Simulation summary

When 4H-ZnS (-2% strain applied along the [11-20] axis) is calculated with GGA-PBEsol, the lowest q = 0 optical phonon frequency ν_opt (minus sign if imaginary) is 54.31 cm⁻¹, the average high-frequency dielectric constant is 6.070 and the zero-frequency electronic refractive index (directional average) is 2.464. In experiments on unstrained ZnS (zinc blende, F-43m), the electronic permittivity is 5.1. In experiments on unstrained ZnS (zincblende, F-43m), the refractive index is 2.26 (at 3000 nm).

We ran HSE06 hybrid DFT on SrPd7 (space group Fm-3m) and found that its lowest q = 0 optical phonon frequency ν_opt (minus sign if imaginary) is 81.76 cm⁻¹.